## FeSeS (P21/c), no spin
r²SCAN results
mass per unit volume: 6.31 g/cm³
cohesive energy per atom: 3.71 eV atom⁻¹

## Ca<sub>3</sub>Al<sub>6</sub>(BO<sub>3</sub>)<sub>8</sub> (R32, No. 155)
r²SCAN results
mass per unit volume: 2.83 g/cm³
cohesive energy per atom: 6.52 eV atom⁻¹

## Ta<sub>2</sub>S<sub>3</sub> (P-31m, No. 162)
r²SCAN results
mass per unit volume: 8.45 g/cm³
cohesive energy per atom: 6.14 eV atom⁻¹
density of states at the Fermi level: 0.25 per eV per atom

## CdAl<sub>4</sub>Sb<sub>4</sub>S (R3m, No. 160)
r2SCAN+rVV10 results
mass per unit volume: 4.33 g/cm³
energy relative to competing phases: 17 meV per atom
cohesive energy per atom: 3.42 eV atom⁻¹

## Li<sub>4</sub>CrH<sub>4</sub>O (I4/m, No. 87)
r²SCAN results
mass per unit volume: 2.11 g/cm³
energy relative to competing phases: 46 meV per atom
cohesive energy per atom: 2.98 eV atom⁻¹

## Co<sub>2</sub>O(SO<sub>4</sub>) (C2/m, No. 12)
r²SCAN results
mass per unit volume: 4.29 g/cm³
energy relative to competing phases: 105 meV per atom
cohesive energy per atom: 4.60 eV atom⁻¹

## L21 Cu<sub>2</sub>HfAl
r²SCAN results
mass per unit volume: 9.45 g/cm³
energy relative to competing phases: 14 meV per atom
cohesive energy per atom: 4.79 eV atom⁻¹
density of states at the Fermi level: 0.28 per eV per atom

## Lu<sub>4</sub>N<sub>2</sub>S<sub>3</sub> (C2/m, No. 12)
r²SCAN results
mass per unit volume: 7.73 g/cm³
energy relative to competing phases: 15 meV per atom
cohesive energy per atom: 6.17 eV atom⁻¹

## Mn<sub>2</sub>Ga<sub>5</sub> (P4/mbm, No. 127)
GGA-PBE results
mass per unit volume: 7.27 g/cm³
energy relative to competing phases: 43 meV per atom
cohesive energy per atom: 3.10 eV atom⁻¹
density of states at the Fermi level: 0.44 per eV per atom

## Pt<sub>2</sub>SeBr<sub>2</sub> (I-4m2, No. 119)
rev-vdW-DF2 results
mass per unit volume: 8.44 g/cm³

## SnS<sub>2</sub> (I-42d, No. 122), no spin
GGA-PBE results
mass per unit volume: 3.27 g/cm³
cohesive energy per atom: 3.41 eV atom⁻¹
experiment: SnS2 (P-3m1): cohesive energy 3.49 eV per atom (heats of formation); SnS2 (berndtite, P-3m1): density 4.5 g/cm³ (synthetic)

## Li<sub>5</sub>La<sub>6</sub>O<sub>6</sub>I<sub>13</sub> (Cm, No. 8)
r²SCAN results
mass per unit volume: 4.68 g/cm³
energy relative to competing phases: 38 meV per atom
cohesive energy per atom: 4.43 eV atom⁻¹

## KMn2SbTe (I4mm)
r²SCAN results
mass per unit volume: 4.49 g/cm³
energy relative to competing phases: -9 meV per atom
cohesive energy per atom: 3.08 eV atom⁻¹

## LuBeC (P4<sub>2</sub>/mmc, No. 131)
r²SCAN results
mass per unit volume: 8.14 g/cm³
cohesive energy per atom: 5.60 eV atom⁻¹
density of states at the Fermi level: 0.56 per eV per atom

## FeOF (P1, No. 1)
r2SCAN+U results
mass per unit volume: 4.51 g/cm³
energy relative to competing phases: 28 meV per atom
experiment: FeOF (rutile, P42/mnm): density 4.53 g/cm³ (directly observed density)

## Li<sub>5</sub>CoN<sub>2</sub> (P6/mmm, No. 191)
r²SCAN results
mass per unit volume: 2.30 g/cm³
cohesive energy per atom: 3.19 eV atom⁻¹
density of states at the Fermi level: 0.03 per eV per atom

## Fe<sub>2</sub>GeS<sub>4</sub> (P-42m, No. 111)
r²SCAN results
mass per unit volume: 3.62 g/cm³
cohesive energy per atom: 4.07 eV atom⁻¹

## TaI<sub>2</sub>Cl<sub>3</sub> (Pmmn, No. 59)
r2SCAN+D4 results
mass per unit volume: 3.93 g/cm³
energy relative to competing phases: 46 meV per atom

## TaVB<sub>4</sub> (P6/mmm, No. 191)
r²SCAN results
mass per unit volume: 9.01 g/cm³
energy relative to competing phases: 36 meV per atom
cohesive energy per atom: 6.96 eV atom⁻¹
density of states at the Fermi level: 0.37 per eV per atom

## K2RhO3 (Cmcm)
r²SCAN results
mass per unit volume: 3.84 g/cm³
energy relative to competing phases: 113 meV per atom
cohesive energy per atom: 3.79 eV atom⁻¹
density of states at the Fermi level: 0.52 per eV per atom

## Ca<sub>4</sub>Pd<sub>3</sub> (P6/mmm, No. 191)
r²SCAN results
mass per unit volume: 4.80 g/cm³
energy relative to competing phases: 329 meV per atom
cohesive energy per atom: 3.25 eV atom⁻¹
density of states at the Fermi level: 0.53 per eV per atom

## SrCa2Mn6P6 (R-3)
r2SCAN+rVV10 results
mass per unit volume: 3.81 g/cm³
energy relative to competing phases: 15 meV per atom
cohesive energy per atom: 4.21 eV atom⁻¹

## Li<sub>2</sub>PdF<sub>5</sub> (I4/m, No. 87)
r²SCAN results
mass per unit volume: 3.77 g/cm³
energy relative to competing phases: 110 meV per atom
cohesive energy per atom: 3.69 eV atom⁻¹

## calcite-type FeBO<sub>3</sub> (R-3c, No. 167)
r²SCAN results
mass per unit volume: 4.26 g/cm³
energy relative to competing phases: 1 meV per atom
cohesive energy per atom: 5.99 eV atom⁻¹
experiment: density 4.28 g/cm³ (trigonal, 298 K, X-ray density)

## Cs<sub>2</sub>CdS<sub>2</sub> (Ibam, No. 72)
r²SCAN results
mass per unit volume: 4.16 g/cm³
energy relative to competing phases: -42 meV per atom
cohesive energy per atom: 2.87 eV atom⁻¹

## FeB<sub>2</sub> (Pnma, No. 62)
r²SCAN results
mass per unit volume: 6.06 g/cm³
energy relative to competing phases: 40 meV per atom
cohesive energy per atom: 5.82 eV atom⁻¹

## perovskite RbVF<sub>3</sub>
r2SCAN+rVV10 results
mass per unit volume: 4.47 g/cm³
energy relative to competing phases: -28 meV per atom
cohesive energy per atom: 4.82 eV atom⁻¹

## LaZnSbO (P4/nmm, No. 129)
GGA-PBE results
mass per unit volume: 6.53 g/cm³
energy relative to competing phases: -53 meV per atom
cohesive energy per atom: 4.54 eV atom⁻¹
density of states at the Fermi level: 0.024 per eV per atom

## MgTi<sub>2</sub>Pd<sub>2</sub> (I4/mmm, No. 139)
r²SCAN results
mass per unit volume: 6.98 g/cm³
energy relative to competing phases: -16 meV per atom
cohesive energy per atom: 4.43 eV atom⁻¹
density of states at the Fermi level: 0.57 per eV per atom

## LiLaCdAs<sub>2</sub> (P3m1, No. 156)
r²SCAN results
mass per unit volume: 5.63 g/cm³
energy relative to competing phases: -4 meV per atom
cohesive energy per atom: 3.56 eV atom⁻¹

## RbCuF<sub>4</sub> (P-62m, No. 189)
r²SCAN results
mass per unit volume: 4.11 g/cm³
energy relative to competing phases: -16 meV per atom
cohesive energy per atom: 3.56 eV atom⁻¹

## Cs<sub>2</sub>MnF<sub>4</sub> (Pnma, No. 62)
r2SCAN+U results
mass per unit volume: 4.18 g/cm³
energy relative to competing phases: 93 meV per atom